DFT results

α-cristobalite SiO2(101) slab bearing 4.9 single silanols (≡Si-OH) per square nanometer of surface, gain peak (mostly the scissor of NH2 bonded to N and Ru) in the infrared difference spectrum (after less before, reacting groups only, field normal to the surface, 20 cm-1 line width) of the step O-Ru(EtCp)* + N2H4 → O-Ru(NHNH2)* + EtCpH (earlier: Ru(EtCp)(dmpd) binds at O-H and loses dmpd as Hdmpd; dmpd = 2,4-dimethylpentadienyl), 1.6 nm² supercell by r2SCAN+rVV10 (remark: such values missed their lab check in r2SCAN+rVV10; the product may have lower forms) → band position (harmonic approximation) 1629 cm⁻¹